First-principles data

When Hf replacing Ti (Hf(Ti)) in TiPo (P63/mmc) (Hf doping level: 25%) is calculated with r2SCAN meta-GGA, the average DOS within approximately ±0.4 eV of the Fermi level is 0.784 states/eV per atom.

When UFeSi (Pnma) is calculated with rVV10, the average DOS within approximately ±0.4 eV of the Fermi level is 1.532 states/eV per atom.